First-principles data

With r2SCAN+rVV10, we obtain for HgSb₂(110) surface (I4₁22) a surface energy γ of 0.34 J/m^2.